Si in place of Hf at the 180° domain wall on (010) in polar orthorhombic (Pca21) HfO2 (with the tetragonal pattern kept and the polar layers in register, at +1% biaxial strain across the polar axis, charge 0, defect at (0, 0, 0) of the non-polar parent's cell, one defect per 53 Å² of wall) was studied in PBEsol on r²SCAN+rVV10 geometries (remark: not checked against measurements; the wall slides freely from some places; the wall is held partway through a step, so it depends on the defects' spacing), where its binding energy to the wall (positive if they attract) equals 0.781 eV.